| formula | space group | theory | reflectance at 589 nm [%] | refractive index at 589 nm | extinction coefficient at 589 nm | refractive index at 193 nm | extinction coefficient at 193 nm |
|---|---|---|---|---|---|---|---|
| CaCu3O4 | Pm-3n | r2SCAN | 27.12 | 1.685 | 1.428 | 1.291 | 1.059 |